Computed values

According to PBEsol ΔSCF on r²SCAN geometries, a W atom (bonded to 2 O at 2.10 to 2.17 Å and 7 W at 2.64 to 3.19 Å; bonded to the added O; in the electrode's outer plane) at interstitial O (1.4 Å outside the electrode's outer plane) in a stack of W(110)–amorphous Al2O3–W(110) junction with O added at an areal density of 6.2 nm⁻² (remark: atoms' shifts narrowly missed their lab check; one small model of the interface; the stack has a lower, rebuilt form) has an EB(W 4f, with defect) − EB(W 4f, same atom without defect) of 0.32 eV, a W 4f core-level shift in the initial-state approximation, with respect to the same atom in the absence of the defect of 0.34 eV and a final-state contribution to the W 4f core-level shift relative to the same atom without the defect of -0.02 eV.
According to r²SCAN ΔSCF, W(Hf)-La(Zr) in HfZrO4 (hafnium zirconate) (Pc) (polar orthorhombic phase, Hf and Zr in alternate (001) planes, charge +1, atom: W with 7 O at 1.84 to 2.28 Å, part of the defect) (remark: such values missed their lab check, which had only other elements) has a W 4f core-level binding energy shift relative to substitutional W on the Hf site in charge state +2 of -0.23 eV, an initial-state contribution to the W 4f core-level shift relative to substitutional W on the Hf site in charge state +2 of -0.26 eV and a final-state relaxation contribution to the W 4f BE shift (reference: W on the Hf sublattice at charge +2) of 0.03 eV.
According to LAK ΔSCF on r²SCAN geometries, a W atom (bonded to 1 H at 1.90 Å, 1 O at 2.30 Å and 7 W at 2.63 to 3.12 Å; bonded to the added H; in the electrode's outer plane) at interstitial H (1.3 Å outside the electrode's outer plane) in a stack of W(110)–monoclinic HfO2(010)–W(110) junction with O added at an areal density of 5.6 nm⁻² (remark: atoms' shifts narrowly missed their lab check; one small model of the interface) has an EB(W 4f, with defect) − EB(W 4f, same atom without defect) of 0.15 eV.
At the LAK ΔSCF on r²SCAN geometries level, a W atom (bonded to 1 O at 1.95 Å, 1 N at 2.08 Å and 6 W at 2.72 to 3.32 Å; bonded to the added N; in the electrode's outer plane that the polarization points away from) at N on O's site (1.3 Å outside the electrode's outer plane that the polarization points away from) in a stack of slab of orthorhombic Hf0.5Zr0.5O2 between the (001) faces of two tungsten electrodes, with a further 6.0 O atoms per square nanometre (remark: atoms' shifts narrowly missed their lab check; one small model of the interface; the stack has a lower, rebuilt form) shows an EB(W 4f, with defect) − EB(W 4f, same atom without defect) of -0.09 eV.